DFT-LDA gives a (11-20) slab of CrMo<sub>2</sub>WN<sub>4</sub> (space group #164) (4.2 Å thick layer) (remark: doubtful) a work function of 4.47 eV.

GGA-PBEsol gives a (100) slab of NbPSe (space group #71) (6.9 Å thick layer) a work function of 4.82 eV.